Within mBEEF, K2Al2Se3S (space group Pm) is found to have an onset of strong absorption (10 per μm) of 4.547 eV, a reflectance at 589 nm of 11.07 %, a refractive index at 589 nm of 1.998, an extinction coefficient at 589 nm of 0.000, a refractive index at 193 nm of 2.671 and an extinction coefficient at 193 nm of 1.207.